Calculated properties

When an O atom (bonded to 2 In, 1 Ga and 1 Zn; 3.09 Å from the defect) at an O vacancy holding one H (charge +1; as H on metal; the missing O was bonded to 1 In, 1 Ga and 1 Zn; nearest metals Ga at 2.0 Å, Zn at 2.0 Å, In at 2.5 Å, Zn at 3.2 Å and In at 3.4 Å) in InGaZnO4 (amorphous) is calculated with HSE06 on r2SCAN geometries (remark: such values missed their lab check; a learned potential made the glass), the ¹⁷O NMR quadrupolar coupling parameter C_Q is -2.64 MHz.